First-principles data

B2S2O9 (space group C2, No. 5) by r²SCAN+rVV10 → E_f -1.78 eV per atom